Simulation summary

At the HSE06@PBE level, Ba2NCl [R-3m] shows a theoretical minimum direct band gap of 2.050 eV.
According to DFT-r2SCAN, Ti$_3$NiPt$_2$ [R3m, no. 160] has a theoretical band gap E$_g$ of 0.00 eV.
At the LAK level, Zr4HgC2Bi [P-6m2] shows a formation energy of -0.59 eV atom⁻¹.
According to DFT-PBEsol, CoIrNiAl [Pmmm] has a lowest optical phonon frequency at Γ (imaginary shown as negative) of 144.9 cm-1.
According to DFT-HSE06, ordered MoReS$_{1.5}$Te$_{2.5}$ [P3m1, no. 156] (pressure: 0.5 GPa) has an electronic density of states near the Fermi level (within about 0.4 eV) of 0.215 states/eV per atom, a spin polarization near E$_F$ of 47.17 % and a largest local magnetic moment (spin contribution) of 0.804 μB.
According to DFT-HSE06, NiAs-type aluminium arsenide [P6$_3$/mmc, no. 194] (+1% uniaxial strain parallel to [0001]) has an electronic density of states near the Fermi level (within about 0.2 eV) of 0.158 states/eV per atom, an avg. Fermi velocity v$_F$ of 7.130 10⁵ m/s, a strain energy of 0.745 meV/atom and a uniaxial stress (tension positive) of 1.318 GPa.
At the rVV10 level, C$_{18}$H$_{16}$N$_2$O$_4$ [P$\bar{1}$, no. 2] (-3% (100) biaxial strain, out-of-plane dimension fixed) (remark: doubtful) shows a reciprocal of the direction-averaged inverse hole effective mass of 5.511 m₀.
At the OFR2 level, TlPtPdZr [F$\bar{4}$3m, no. 216] shows a mean atomic volume of 18.0 Å^3/atom.